Computed values

crystal & space group & case & theory & remark & E$_{vac}$ − E$_F$ [eV] \\
\hline
V$_5$Si(010) & Cmmm & 18.3 Å film & r2SCAN & - & 5.08 \\
Co$_2$AgAl$_4$(11$\bar{2}$0) & R3m & 5.6 Å film & r2SCAN & doubtful & 4.22 \\
W3RuIr2 & P4/mmm & (101) surface, 5.4 Å film & HSE12s & - & 4.64 \\
Pt3In & P63/mmc & (0001) surface, 4.6 Å film & WC & - & 5.13 \\
CoPd4Ni3 & P3m1 & (11-20) surface, 6.6 Å film & r2SCAN & - & 4.54 \\
Y$_2$SbTe(110) & P4/mmm & 9.2 Å film & PBEsol & doubtful & 3.32 \\
YCu2Zn & Pnma & (100) surface, 10.2 Å film & HSE06 & - & 4.05 \\
Y$_4$BiTe$_3$(100) & I4/mmm & 15.3 Å film & PBEsol & - & 3.23 \\